Computed values

compound & case & theory & remark & result \\
\hline
bare β-Si3N4(0001) & surface N atom (bonded to 2 Si, and to Hf of the adsorbate; 0.2 Å below the adsorbate-free surface's top heavy atom; one of 3 alike) beside intact adsorbed Hf(NEtMe)4, coverage 0.67 per nm² & HSE06 ΔSCF on r2SCAN+rVV10 geometries & its lab check passed, but had no case like this; the surface is metastable, as it has a lower form; partly dissociated, with a bond stretched by over 18% & core-level N 1s binding energy (from the vacuum level of the adsorbate-free surface, calibrated to one measured line) 401.98 eV; core-level N 1s binding-energy shift (relative to the substrate's own line) -0.68 eV \\
AlN(10-10) fully covered with Al-NH$_{2}$ and N-H groups (one NH$_{2}$ per top Al, one H per top N) & surface N atom (bonded to 2 H and Al, and to Hf of the adsorbate; donating 2 H bonds to N; 0.1 Å above the adsorbate-free surface's top heavy atom) beside intact adsorbed Hf(NMe2)4, adsorbate coverage of 1.08 per nm² & HSE06 ΔSCF on r2SCAN+rVV10 geometries & its lab check passed, but had no case like this & core-level N 1s binding energy (from the vacuum level of the adsorbate-free surface, calibrated to one measured line) 401.98 eV; core-level N 1s binding-energy shift (relative to the substrate's own line) 1.04 eV \\
structurally distorted (100)-oriented cubic TaN with a bare surface & N atom (bonded to N, and to Ta of the surface) of intact adsorbed N2, adsorbate coverage of 0.65 per nm² & PBEsol ΔSCF on r2SCAN+rVV10 geometries & its lab check passed, but had no case like this; the thin slab distorts; the surface is metastable, as it has a lower form; the slab is probably too thin, so it may be 0.4 eV off & core-level N 1s binding energy (from the Fermi level, calibrated to one measured line) 398.12 eV; core-level N 1s binding-energy shift (relative to the substrate's own line) -0.51 eV \\
non-crystalline Al$_{2}$O$_{3}$ layer over a non-crystalline InGaZnO$_{4}$ underlayer & added N atom (bonded to 1 Ga at 1.87 Å, 1 Al at 1.98 Å and 2 In at 2.09 to 2.20 Å; 0.6 Å into the amorphous InGaZnO4 from the interface) at an O vacancy with 2 N in place of 2 O beside it (charge +2; 0.8 Å into the amorphous InGaZnO4 from the interface) in a stack & HSE06 ΔSCF & atoms' shifts narrowly missed their lab check; one small model of the interface; includes a wider rearrangement of the stack & core-level N 1s binding energy (from the valence band maximum of amorphous InGaZnO4, calibrated to one measured line) 393.69 eV \\
GaN(10-10) fully covered with Ga-NH$_{2}$ and N-H groups (one NH$_{2}$ per top Ga, one H per top N) & surface N atom (bonded to 2 H and Ga, and to Hf of the adsorbate; 0.1 Å above the adsorbate-free surface's top heavy atom; one of 2 alike) beside intact adsorbed HfCl4, adsorbate coverage of 1.01 per nm² & HSE06 ΔSCF on r2SCAN+rVV10 geometries & its lab check passed, but had no case like this & core-level N 1s binding energy (from the vacuum level of the adsorbate-free surface, calibrated to one measured line) 402.77 eV; core-level N 1s binding-energy shift (relative to the substrate's own line) 1.59 eV \\
TiN(111) with a full NH adlayer extending the nitrogen sublattice & surface N atom (bonded to H and 3 Ti, and to Al of the adsorbate; donating an H bond to N; 0.2 Å above the adsorbate-free surface's top heavy atom) beside intact adsorbed AlEt3, adsorbate coverage of 1.08 per nm² & r2SCAN ΔSCF on r2SCAN+rVV10 geometries & its lab check passed, but had no case like this; an idealized termination & core-level N 1s binding energy (from the Fermi level, calibrated to one measured line) 396.95 eV; core-level N 1s binding-energy shift (relative to the substrate's own line) -0.27 eV; initial-state part of the N 1s shift (relative to the substrate's own line) -0.82 eV; final-state (screening) part of the N 1s shift (relative to the substrate's own line) 0.55 eV \\
monoclinic HfO$_{2}$(-111) hydroxylated to 2.3 bridged and 2.3 terminal OH groups/nm² & N atom (in C16H40N4Ta; bonded to C and Ta) of reacted Ta(NtBu)(NEt2)3 (turned into C16H40N4Ta (with H from the slab, on O)), adsorbate coverage of 0.57 per nm² & PBEsol ΔSCF on r2SCAN+rVV10 geometries & its lab check passed, but had no case like this; other products may be lower & core-level N 1s binding energy (from the vacuum level of the adsorbate-free surface, calibrated to one measured line) 401.55 eV \\
bare Cu(111) & N atom (bonded to 2 C and Zr; N-C 1.45 Å, N-Zr 2.06 Å) of intact adsorbed Zr(NEtMe)4, coverage 0.67 per nm² & RPBE ΔSCF on r2SCAN+rVV10 geometries & its lab check passed, but had no case like this & core-level N 1s binding energy (from the Fermi level, calibrated to one measured line) 397.86 eV \\
SiO$_{2}$ (amorphous, 4.1 surface OH per nm²) & N atom (in a molecule with no bond to the surface; bonded to H and 2 C; accepting an H bond from O) of intact adsorbed HNEt2, adsorbate coverage of 0.69 per nm² & PBEsol ΔSCF on r2SCAN+rVV10 geometries & its lab check passed, but had no case like this; one small patch, and a learned potential made the glass; the surface is metastable, as it has a lower form; at best metastable, as a reacted form is lower & core-level N 1s binding energy (from the vacuum level of the adsorbate-free surface, calibrated to one measured line) 405.15 eV \\
bare InP(110) & N atom (in H3N2; bonded to H and N, and to In of the surface) of the adsorbed product of the step N2H4 → NHNH2* + H* (N2H4 dissociates at a bond to H), coverage 0.68 per nm² & HSE06 ΔSCF on r2SCAN+rVV10 geometries & its lab check passed, but had no case like this; the product may have lower forms & core-level N 1s binding energy (from the vacuum level of the adsorbate-free surface, calibrated to one measured line) 402.65 eV \\
hydroxylated anatase TiO2(001), with 4.7 terminal OH per nm² & N atom (bonded to 2 C and Hf, and to Ti of the surface) of intact adsorbed HfCp(NMe2)3, coverage 0.78 per nm² & PBEsol ΔSCF on r2SCAN+rVV10 geometries & its lab check passed, but had no case like this; the real surface's full reconstruction is left out; at best metastable, as a reacted form is lower & core-level N 1s binding energy (from the vacuum level of the adsorbate-free surface, calibrated to one measured line) 403.90 eV \\
hydroxyl-covered α-Al$_{2}$O$_{3}$(0001) bearing 5.1 bridging and 5.1 terminal OH per nm² & N atom (in C6H8N, which has no bond to the surface; bonded to 3 H and C; donating 3 H bonds to O) of reacted aniline (turned into C6H8N (with H from the slab, with no bond to the surface)), adsorbate coverage of 0.73 per nm² & HSE06 ΔSCF on r2SCAN+rVV10 geometries & other products may be lower & core-level N 1s binding energy (from the vacuum level of the adsorbate-free surface, calibrated to one measured line) 406.99 eV \\
dimerized Si(100) (2×1) fully covered by OH/H pairs, one per dimer, with the OH groups in line along one side of the row & N atom (in a molecule with no bond to the surface; bonded to 2 H and C; accepting an H bond from O, donating an H bond to O) of intact adsorbed BuNH2, adsorbate coverage of 0.85 per nm² & r2SCAN ΔSCF on r2SCAN+rVV10 geometries & the surface is metastable, as it has a lower form & core-level N 1s binding energy (from the vacuum level of the adsorbate-free surface, calibrated to one measured line) 403.64 eV \\
clean (-111) face of ZrO$_{2}$ in the monoclinic phase & N atom (bonded to 2 C and Si) of intact adsorbed SiH2(NEt2)2, adsorbate coverage of 0.75 per nm² & r2SCAN ΔSCF on r2SCAN+rVV10 geometries & its lab check passed, but had no case like this & core-level N 1s binding energy (from the vacuum level of the adsorbate-free surface, calibrated to one measured line) 403.05 eV \\
bare C54-TiSi2(001) & N atom (bonded to C and Ta) of intact adsorbed Ta(NtBu)(NEt2)3, coverage 0.64 per nm² & PBEsol ΔSCF on r2SCAN+rVV10 geometries & its lab check passed, but had no case like this; the thin slab distorts; the surface is metastable, as it has a lower form; partly dissociated, with a bond stretched by over 18%; at best metastable, as a reacted form is lower; a bond of the surface opens & core-level N 1s binding energy (from the Fermi level, calibrated to one measured line) 397.12 eV \\
bare β-Ga2O3(010) & N atom (in H8NSi3; bonded to 3 Si, and to Ga of the surface) of reacted trisilylamine (split into H8NSi3 (on Ga and O) and H (on Ga)), coverage 0.73 per nm² & HSE06 ΔSCF on r2SCAN+rVV10 geometries & its lab check passed, but had no case like this; the surface is metastable, as it has a lower form; other products may be lower & core-level N 1s binding energy (from the vacuum level of the adsorbate-free surface, calibrated to one measured line) 405.07 eV \\
InGaZnO$_{4}$ (amorphous, 6.9 surface OH per nm²) & N atom (in C4H12HfN2; bonded to 2 C and Hf, and to Ga of the surface) of the adsorbed product of the step O-H* + O-Hf(NMe2)3* → (O)2Hf(NMe2)2* + HNMe2 (earlier: Hf(NMe2)4 binds at O-H and loses NMe2 as HNMe2), adsorbate coverage of 0.86 per nm² & HSE06 ΔSCF on r2SCAN+rVV10 geometries & its lab check passed, but had no case like this; one small patch, and a learned potential made the glass; the surface is metastable, as it has a lower form; the product may have lower forms & core-level N 1s binding energy (from the vacuum level of the adsorbate-free surface, calibrated to one measured line) 403.27 eV \\
bare Cu2O(111) & N atom (in C8H21N2Si; bonded to H, C and Si; donating an H bond to O) of reacted SiH2(NHtBu)2 (split into C8H21N2Si (on Cu and O) and OH (with O from the slab, with no bond to the surface)), coverage 0.81 per nm² & PBEsol ΔSCF on r2SCAN+rVV10 geometries & its lab check passed, but had no case like this; another termination may be more stable; the surface is metastable, as it has a lower form; includes a rearrangement of the slab; other products may be lower & core-level N 1s binding energy (from the vacuum level of the adsorbate-free surface, calibrated to one measured line) 403.57 eV \\
uncovered (111) face of In$_{2}$O$_{3}$ in its bixbyite form & N atom (bonded to 2 C and Hf; one of 2 alike) of intact adsorbed Hf(NEtMe)4, adsorbate coverage of 0.56 per nm² & PBEsol ΔSCF on r2SCAN+rVV10 geometries & its lab check passed, but had no case like this & core-level N 1s binding energy (from the vacuum level of the adsorbate-free surface, calibrated to one measured line) 402.93 eV \\
amorphous Al2O3 on amorphous InGaZn4O7 & added N atom (bonded to 1 O at 1.54 Å and 3 Al at 1.89 to 1.96 Å; 5.3 Å into the amorphous Al2O3 from the interface) at an O vacancy with added N (charge +1; 5.3 Å into the amorphous Al2O3 from the interface) in a stack & PBEsol ΔSCF on HSE06 geometries & atoms' shifts narrowly missed their lab check; one small model of the interface; a final state kept from drawing electrons into an empty level & core-level N 1s binding energy (on a scale that puts the mean O 1s line of the amorphous Al2O3 at 531 eV, calibrated to one measured line of each element) 399.07 eV \\
bare Ir(111) surface & N atom (in C6H18N3Ti; bonded to 2 C and Ti) of the adsorbed product of the step Ti(NMe2)4 → Ti(NMe2)3* + NMe2*, adsorbate coverage of 0.98 per nm² & RPBE ΔSCF on r2SCAN+rVV10 geometries & its lab check passed, but had no case like this; the product may have lower forms; the hole is probably overscreened in this small cell & core-level N 1s binding energy (from the Fermi level, calibrated to one measured line) 397.79 eV \\
bare diamond(100) with an (2×1) reconstruction of symmetric dimers & N atom (in C8H23HfN4; bonded to 2 C and Hf, and to C of the surface) of reacted Hf(NMe2)4 (split into C8H23HfN4 (on C) and H (on C)), adsorbate coverage of 0.99 per nm² & PBEsol ΔSCF on r2SCAN+rVV10 geometries & its lab check passed, but had no case like this; other products may be lower & core-level N 1s binding energy (from the vacuum level of the adsorbate-free surface, calibrated to one measured line) 404.95 eV \\
bare Co(0001) surface & N atom (bonded to N, and to Co of the surface) of intact adsorbed N2, adsorbate coverage of 1.19 per nm² & PBEsol ΔSCF on r2SCAN+rVV10 geometries & - & core-level N 1s binding energy (from the Fermi level, calibrated to one measured line) 400.24 eV \\
amorphous SiO2 between TiN(001) electrodes with 1.7 more O per nm² & N atom (bonded to 1 Si at 1.72 Å and 5 Ti at 2.16 to 2.66 Å; 3.0 Å from the defect's centre; 0.5 Å outside the electrode's outer plane) at an N vacancy (in the electrode's outer plane) in a stack & LAK ΔSCF on r2SCAN geometries & atoms' shifts narrowly missed their lab check; one small model of the interface & core-level N 1s binding energy (from the Fermi level, calibrated to one measured line) 397.55 eV; core-level N 1s binding-energy shift (relative to the mean line inside the electrode without the defect) 0.38 eV \\